Simulation summary

Q: What does PBE give for a two-dimensional structure of ordered W0.5Mo0.5Te2?
A: The cell length a is 3.568 Å, the cell parameter along the b axis is 6.181 Å, the average nearest-neighbour interatomic distance is 2.744 Å and the thickness d from the bottommost to the topmost atom is 3.631 Å.

Measurements on CdS (P63mc) find a = 4.13, c = 6.69 Å (wurtzite) and a density of 4.82 g/cm³ (greenockite, hexagonal).
Q: What does PBEsol give for greenockite (cadmium monosulfide)?
A: The cell length a is 4.130 Å, the c lattice constant is 6.720 Å, the density is 4.833 g/cm³, the average nearest-neighbour interatomic distance is 2.525 Å, the d_min(Cd–first shell) is 2.525 Å and the distance from Cd to its farthest first-shell neighbor is 2.530 Å.